Computed values

Experiment gives CaGeO3 (perovskite, Pnma) a shear modulus of 109 GPa (isotropic aggregate). Within r2SCAN, calcium metagermanate garnet is found to have a shear modulus μ of 67 GPa and a Young's modulus E of 172 GPa.

TiRh2 (Cmmm) was studied in r2SCAN, where its shear modulus μ equals 96 GPa and its Young's modulus E equals 254 GPa.

Measurements on CoSn3 (phase not stated) find a Young's modulus of 98 GPa. α-CoSn3 was studied in r2SCAN, where its shear modulus μ equals 47 GPa and its Young's modulus E equals 108 GPa.

Within r2SCAN+rVV10, tetragonal NaCd2In6 (P42/mnm) is found to have a shear modulus μ of 7 GPa and a Young's modulus E of 20 GPa.